{"formula": "clean Si(100)-p(2×2) asymmetric-dimer surface after addition of 13.5 F/nm²", "case": "one impact of a neutral 35 eV Ar atom, incident at 0° to the surface normal, trajectory 0.72 Å from F (height 1.0 Å above the top) and 1.81 Å from Si (depth 0.2 Å below the top), 0 K slab", "xc": "r²SCAN+rVV10 on r²SCAN geometries", "remark": "not checked against measurements; one trajectory, not a mean", "E_final − E_initial (relaxed slab + outgoing species at rest vs. untouched slab + free projectile) [eV]": 5.89}